Computed values

Calculations on HfRuH3 in Cmcm, No. 63 with DFT (r2SCAN) yield an ω_max(Γ) without LO-TO splitting of 1785 1/cm, a lowest optical phonon frequency of 87 1/cm and a H vibrational wavenumber (in phase with its own images) of 1147 1/cm.
Calculations on GeBrF in P21/c with r²SCAN+rVV10 yield an ω_max(Γ) without LO-TO splitting of 441 1/cm, a wavenumber of the most intense Raman band in the 120–400 cm⁻¹ region of 202 1/cm, a dS/dΩ of the strongest Raman line within 120–400 cm⁻¹ of 1107.2 10⁻⁹ per cm and steradian, a total Raman scattering efficiency in the 120–400 cm⁻¹ range (excluding LO modes) of 1624.6 10⁻⁹ per cm and steradian and an integrated intensity of the strongest Raman peak between 120 and 400 cm⁻¹ relative to the whole spectrum of 42 %.
With DFT (r2SCAN), we obtain for Hf6Be23 in Fm-3m, No. 225 an ω_max(Γ) without LO-TO splitting of 654 1/cm, a lowest optical phonon frequency of 45 1/cm and a root-mean-square vibrational frequency of 448 1/cm.
With DFT (r2SCAN), we obtain for UTeO6 in R-3, No. 148 an ω_max(Γ) without LO-TO splitting of 854 1/cm, a ν (strongest Raman line) of 221 1/cm, a scattering efficiency S of the strongest band at Raman shifts above 50 cm⁻¹ of 828.4 10⁻⁹ per cm and steradian, a combined scattering efficiency of all Raman peaks above 50 cm⁻¹ (longitudinal optical phonons omitted) of 1079.7 10⁻⁹ per cm and steradian and a contribution of the strongest Raman mode to the total peak area above 50 cm⁻¹ (without longitudinal optical modes) of 77 %.
Calculations on Li7CaGe2 in R-3m, No. 166 with DFT (r2SCAN) yield an ω_max(Γ) without LO-TO splitting of 442 1/cm, a lowest optical phonon frequency of 53 1/cm and a Ca vibrational wavenumber (in phase with its own images) of 135 1/cm.
With DFT (r2SCAN), we obtain for Li2HfP2 in P-3m1 an ω_max(Γ) without LO-TO splitting of 430 1/cm, a lowest optical phonon frequency of 149 1/cm and a root-mean-square vibrational frequency of 293 1/cm.
With DFT (r2SCAN), we obtain for LiNi2P2 in I4/mmm, No. 139 an ω_max(Γ) without LO-TO splitting of 489 1/cm, a lowest optical phonon frequency of 167 1/cm and a root-mean-square vibrational frequency of 265 1/cm.
With DFT (r2SCAN), we obtain for Pd3InH in Pm-3m, No. 221 an ω_max(Γ) without LO-TO splitting of 433 1/cm, a lowest optical phonon frequency of 120 1/cm and a H Einstein frequency (other atoms held fixed) of 431 1/cm.
Calculations on CsPS2F2 in Amm2, No. 38 with r²SCAN+rVV10 yield an ω_max(Γ) without LO-TO splitting of 828 1/cm, a wavenumber of the most intense Raman band in the 120–400 cm⁻¹ region of 233 1/cm, a dS/dΩ of the strongest Raman line within 120–400 cm⁻¹ of 83.0 10⁻⁹ per cm and steradian, a total Raman scattering efficiency in the 120–400 cm⁻¹ range (excluding LO modes) of 178.0 10⁻⁹ per cm and steradian and an integrated intensity of the strongest Raman peak between 120 and 400 cm⁻¹ relative to the whole spectrum of 13 %.
With r²SCAN+rVV10, we obtain for L-SbOF in Pnma an ω_max(Γ) without LO-TO splitting of 640 1/cm, a wavenumber of the most intense Raman band in the 120–400 cm⁻¹ region of 229 1/cm, a dS/dΩ of the strongest Raman line within 120–400 cm⁻¹ of 159.4 10⁻⁹ per cm and steradian, a total Raman scattering efficiency in the 120–400 cm⁻¹ range (excluding LO modes) of 531.8 10⁻⁹ per cm and steradian and an integrated intensity of the strongest Raman peak between 120 and 400 cm⁻¹ relative to the whole spectrum of 15 %.
With DFT (r2SCAN), we obtain for M'-YTaO4 in P2/c, No. 13 an ω_max(Γ) without LO-TO splitting of 815 1/cm, a wavenumber of the most intense Raman band in the 120–400 cm⁻¹ region of 281 1/cm, a dS/dΩ of the strongest Raman line within 120–400 cm⁻¹ of 101.0 10⁻⁹ per cm and steradian, a total Raman scattering efficiency in the 120–400 cm⁻¹ range (excluding LO modes) of 278.8 10⁻⁹ per cm and steradian and an integrated intensity of the strongest Raman peak between 120 and 400 cm⁻¹ relative to the whole spectrum of 14 %. When it is measured, the highest zone-centre phonon is 818 cm⁻¹ (M' (modified monoclinic), powder, Raman-active modes only, Raman spectroscopy).
With DFT (r2SCAN), we obtain for PbF3 in R-3, No. 148 an ω_max(Γ) without LO-TO splitting of 504 1/cm, a ν (strongest Raman line) of 504 1/cm, a scattering efficiency S of the strongest band at Raman shifts above 50 cm⁻¹ of 1913.6 10⁻⁹ per cm and steradian, a combined scattering efficiency of all Raman peaks above 50 cm⁻¹ (longitudinal optical phonons omitted) of 2522.7 10⁻⁹ per cm and steradian and a contribution of the strongest Raman mode to the total peak area above 50 cm⁻¹ (without longitudinal optical modes) of 76 %.
With DFT (r2SCAN), we obtain for Rb2SrTa2O7 in I4/mmm, No. 139 an ω_max(Γ) without LO-TO splitting of 799 1/cm, a frequency of the most intense IR-active mode of 138 1/cm, an IR intensity ratio I_max/ΣI of 43 %, an IR intensity of the strongest mode of 6232 km/mol per formula unit and a volume-normalised total infrared band strength of 79.48 km/mol per Å³.
With DFT (r2SCAN), we obtain for Ca4Ga2As2S3 in R3m an ω_max(Γ) without LO-TO splitting of 328 1/cm, a frequency of the most intense IR-active mode of 229 1/cm, an IR intensity ratio I_max/ΣI of 32 %, an IR intensity of the strongest mode of 1488 km/mol per formula unit and a volume-normalised total infrared band strength of 18.15 km/mol per Å³.
Calculations on LaNiSnH2 in P6_3/mmc, No. 194 with DFT (r2SCAN) yield an ω_max(Γ) without LO-TO splitting of 1485 1/cm, a lowest optical phonon frequency of 89 1/cm and a H vibrational wavenumber (in phase with its own images) of 985 1/cm.
With DFT (r2SCAN), we obtain for BiTaO4 in C2/c, No. 15 an ω_max(Γ) without LO-TO splitting of 764 1/cm, a wavenumber of the most intense Raman band in the 700–1400 cm⁻¹ region of 748 1/cm, a dS/dΩ of the strongest Raman line within 700–1400 cm⁻¹ of 266.0 10⁻⁹ per cm and steradian, a total Raman scattering efficiency in the 700–1400 cm⁻¹ range (excluding LO modes) of 266.0 10⁻⁹ per cm and steradian and an integrated intensity of the strongest Raman peak between 700 and 1400 cm⁻¹ relative to the whole spectrum of 13 %.